Crystal, Theory, Remark, Thermochemical threshold energy at 0 K [eV]
gas-phase DI process e⁻ + W(CO)₄(N₂) → 2e⁻ + W(CO)₃(N₂)⁺ + CO, r²SCAN-D4//ωB97X-D3(BJ), not checked against measurements, 10.26